[r2SCAN meta-GGA] In-Ga-Zn oxide (amorphous, 10:1:1 metal atomic ratio), In atom (with a share of the trapped electrons; neighbours O at 2.17, 2.30, 2.33 and 2.58 Å; nearest metal In at 3.02 Å; 1.56 Å from the defect) at an O vacancy holding one H (charge -1; as H on metal; the missing O was bonded to 2 In and 1 Ga; nearest metals In at 1.6 Å, In at 2.1 Å, Ga at 2.4 Å, Zn at 3.6 Å and In at 3.9 Å) (remark: not checked against measurements; a learned potential made the glass; it may ionize in a larger cell; metals trap two of the electrons, and in HSE06 such forms are almost never as stable as charge +1; without the cell's charged background, about 0.2 eV higher per unit of positive charge; with the core hole its sign may differ): initial-state chemical shift of the In 1s binding energy from its mean in the defect-free film = 0.50 eV, initial-state indium 1s core-electron binding energy minus that of the same atom without the defect = 0.31 eV
[HSE06 + one-dimensional multiphonon theory] Si, Pt–Ge defect pair (PtSi–GeSi), spin state with total moment 1 μB for defect charge +1 and 0 μB for defect charge 0 (remark: the spin is unsure; the pair isn't bound at some charges; the carrier changes its orbital on the way; from an extrapolated curve; such values missed their lab check badly, and real capture can be far faster): direct multiphonon-emission cross section for valence-band hole capture at room temperature, q = 0 = 1e-15 cm², direct multiphonon-emission cross section for valence-band hole capture at 150 K, q = 0 = 1.9e-16 cm², direct multiphonon-emission cross section for valence-band hole capture at 450 K, q = 0 = 2.1e-15 cm², hole trapping coefficient at room temperature via direct multiphonon emission, trap charge state 0 prior to capture = 1.6e-08 cm³/s, local Arrhenius activation energy of the cross-section for capturing a hole at charge 0, near 300 K = 0.05 eV
[LC-ωPBE-D3(BJ)/SMD//B3LYP-D4] the aqueous cleavage of the Ge-O bond of Ge(OH)3-OSiH3 (a cluster model of SiGe's oxide) by H3PO4, 6 further explicit waters, etchant at 1 mol/L, an alternative to the lowest path found, associative path (remark: this method missed its lab check): Gibbs free energy barrier at 25 °C (largest rise from the reactants or any preceding minimum) = 54.0 kJ/mol
[r2SCAN with HSE06 band edges + a polaron self-interaction correction] HfZrO₄ in P2₁, no. 4, substitutional Sr on the Hf site (SrHf), atomically ordered alloy, growth limit most favourable to defect formation, strontium and hafnium chemical potentials of -5.72 and -9.21 eV, respectively, measured from the elements (remark: not checked against measurements): formation energy (charge -1, Fermi level at VBM) = 5.19 eV